Simulation summary

Calculations on a Sb atom occupying a Te lattice site (Sb_Te) (site 2 of 4) in tetragonal ordered HgSe₀.₁₂₅Te₀.₈₇₅ in P-42m (1 in 14) with DFT-HSE06 yield a substitution energy E_sub of 1.2 eV.
With optPBE-vdW, we obtain for S substituting for Cl (2-fold site) in TaOCl2Br in C2/m (1 in 12) a substitution energy E_sub of 2.3 eV.
With r2SCAN-L, we obtain for Zn substituting for As (next to 4 Y and 2 Zr) in Y3ZrAs4 in Cmmm (1 in 16) (remark: doubtful: it includes the strain energy of another functional's geometry) a substitution energy E_sub of 3.0 eV.
With DFT-HSE06, we obtain for a Pt atom occupying an Ir lattice site (Pt_Ir) in monoclinic CuIrS₂ in P2₁/m (1 in 8) (remark: doubtful) a substitution energy E_sub of 1.3 eV.
With DFT-HSE06, we obtain for a Pb atom occupying a Hf lattice site (Pb_Hf) (6-fold site) in tetragonal Hf₃Si₂ in P4/mbm (1 in 18) a substitution energy E_sub of 3.8 eV.
With DFT-HSE06, we obtain for a Sb atom occupying a Ta lattice site (Sb_Ta) in orthorhombic Ta₂O₅ in Cmmm (1 in 8) (remark: doubtful: it includes the strain energy of another functional's geometry) a substitution energy E_sub of 5.8 eV.
With PBEsol+D3(BJ), we obtain for Pb substituting for Bi in LaBiO2Te in I4mm (1 in 5) (remark: doubtful: it includes the strain energy of another functional's geometry) a substitution energy E_sub of 0.6 eV.
With MACE-MPA-0 (machine-learned potential), we obtain for a Hg atom occupying an Au lattice site (Hg_Au) in tetragonal RhPt₆Au in P4/mmm (1 in 4) a substitution energy E_sub of 0.0 eV.
With DFT (LDA), we obtain for a Ga atom occupying a Hg lattice site (Ga_Hg) in monoclinic HgWO₄ in C2/c (1 in 4) (remark: doubtful: it includes the strain energy of another functional's geometry) a substitution energy E_sub of -1.3 eV.
With r2SCAN+D3(BJ), we obtain for a Mg atom occupying a Si lattice site (Mg_Si) in orthorhombic SiS₂ (1 in 12) a substitution energy E_sub of 1.9 eV.
With PET-OMat-S (machine-learned potential), we obtain for a Lu atom occupying a La lattice site (Lu_La) in triclinic LaAu₃As₂ in P-1 (1 in 4) a substitution energy E_sub of 1.1 eV.
With DFT-r2SCAN, we obtain for a Ta atom occupying a Sc lattice site (Ta_Sc) (next to 3 C) in rhombohedral Sc₈C₃O in R-3m (1 in 16) a substitution energy E_sub of 0.1 eV.
Calculations on Au substituting for Ta in L12 TaCo3 in Pm-3m (1 in 8) with r2SCAN+rVV10 yield a substitution energy E_sub of 1.8 eV.
With DFT-r2SCAN, we obtain for a Te atom occupying an As lattice site (Te_As) (site 3 of 3) in monoclinic Ga₅AlAs₃Sb₃ in Cm (1 in 9) (remark: doubtful) a substitution energy E_sub of 1.0 eV.
Calculations on N substituting for Se in Ag3TeSe3Br in R3m (1 in 12) with LAK (remark: doubtful: it includes the strain energy of another functional's geometry) yield a substitution energy E_sub of 2.9 eV.
With DFT-r2SCAN, we obtain for In substituting for Sn (site 2 of 4) in Sn2Si2Ge3 in Cm (1 in 12) a substitution energy E_sub of 0.2 eV.
With DFT-r2SCAN, we obtain for a Sc atom occupying a Hf lattice site (Sc_Hf) in o-HfO₂ in Pca2₁ (1 in 8) (remark: doubtful) a substitution energy E_sub of 2.8 eV.
Calculations on a Pb atom occupying a Sb lattice site (Pb_Sb) (next to 1 Au, 2 Pd and 1 Sb) in rhombohedral Pd₃AuSb₈ in R-3 (1 in 16) with r2SCAN+rVV10+SOC (remark: doubtful: it includes the strain energy of another functional's geometry) yield a substitution energy E_sub of 0.4 eV.
Calculations on a Nb atom occupying a Ta lattice site (Nb_Ta) (site 4 of 4) in trigonal Ta₄Cr₂C₃ in P3m1 (1 in 16) with DFT-HSE06 yield a substitution energy E_sub of 0.2 eV.
Calculations on Ag substituting for Mg in MgTi3C in Pm-3m (1 in 7) with PET-OMat-S (machine-learned potential) yield a substitution energy E_sub of -0.2 eV.
Calculations on a Ni atom occupying an Au lattice site (Ni_Au) in tetragonal LaAuZn₂Ge in I4mm (1 in 5) with DFT-r2SCAN yield a substitution energy E_sub of 0.6 eV.
With DFT-HSE06, we obtain for a La atom occupying a Nb lattice site (La_Nb) in D022 NbAl₃ (1 in 9) a substitution energy E_sub of 3.0 eV.
Calculations on a vanadium atom occupying a Ti lattice site in cubic TiNbCo₆ in Fm-3m (1 in 4) with DFT-r2SCAN yield a substitution energy E_sub of 0.4 eV.
Calculations on a Pt atom occupying a Ru lattice site (Pt_Ru) in hexagonal Mo₂Ru₃Ni₃ in P-6m2 (1 in 9) with r2SCAN+rVV10+SOC (remark: doubtful: it includes the strain energy of another functional's geometry) yield a substitution energy E_sub of -0.6 eV.
Calculations on an Al atom occupying a Ge lattice site (Al_Ge) (4-fold site) in orthorhombic Ca₂Cu₄PtGe₃ in C222 (1 in 9) with PET-OMat-S (machine-learned potential) yield a substitution energy E_sub of -0.6 eV.
With DFT (LDA), we obtain for a Sb atom occupying a Se lattice site (Sb_Se) in a sheet of ordered W₀.₅Mo₀.₅S₁.₅Se₀.₅ (1 in 6) (remark: doubtful: it includes the strain energy of another functional's geometry) a substitution energy E_sub of 2.1 eV.
Calculations on C substituting for N (site 2 of 4) in TaNb7N4 in P3m1 (1 in 16) with DFT-HSE06 yield a substitution energy E_sub of 0.4 eV.
With DFT-PBEsol, we obtain for a Nb atom occupying a W lattice site (Nb_W) (15-fold site) in orthorhombic W₃CoB₃ in Cmcm (1 in 18) a substitution energy E_sub of -0.7 eV.
With DFT (LDA), we obtain for a La atom occupying a Ti lattice site (La_Ti) in L12 TiIr₃ (1 in 8) (remark: doubtful: it includes the strain energy of another functional's geometry) a substitution energy E_sub of 3.3 eV.
Calculations on a Pd atom occupying a Ni lattice site (Pd_Ni) in tetragonal W₂RuNi in P4/mmm (1 in 8) with DFT-PBEsol yield a substitution energy E_sub of 0.1 eV.
With MACE-MPA-0 (machine-learned potential), we obtain for Gd substituting for Y (next to 3 Si and 3 Te) in Y8Si3PTe4 in R-3m (1 in 16) a substitution energy E_sub of 0.0 eV.
Calculations on a Sn atom occupying an In lattice site (Sn_In) in tetragonal Au₅InGe in P4/mmm (1 in 4) with DFT-PBEsol yield a substitution energy E_sub of 0.3 eV.